{"compound": "Pt2FeNi2Si2", "space_group": "C2/m", "system": "spins parallel", "method": "LDA (VWN)", "magnetic moment per atom [μB per atom]": 0.26}
{"compound": "MnAl2TiO6", "space_group": "R3", "method": "HLE17", "remark": "not the ground state", "magnetic moment per atom [μB per atom]": 0.50}
{"compound": "MnAl", "space_group": "P4/mmm", "system": "-0.75% uniaxial strain along [001]", "method": "r2SCAN", "magnetic moment per atom [μB per atom]": 1.33}
{"compound": "KAgRuCl6", "space_group": "P312", "method": "HSE06", "magnetic moment per atom [μB per atom]": 0.22}
{"compound": "Hf2CrSi2", "space_group": "C2/m", "system": "spins alternating (010) planes", "method": "r2SCAN", "magnetic moment per atom [μB per atom]": 0.00}
{"compound": "IrCo", "space_group": "Pm-3m", "method": "r2SCAN", "remark": "not the ground state", "magnetic moment per atom [μB per atom]": 1.67}
{"compound": "caesium hexafluoroiridate(IV) (Cs2IrF6)", "space_group": "Fm-3m", "system": "+1% biaxial strain in the (111) plane", "method": "vdW-DF-C09", "magnetic moment per atom [μB per atom]": 0.11}
{"compound": "Cr5Ir", "space_group": "P4/mmm", "system": "+3% biaxial strain in the (001) plane", "method": "AM05", "remark": "doubtful: the smearing may have much effect on the result", "magnetic moment per atom [μB per atom]": 0.22}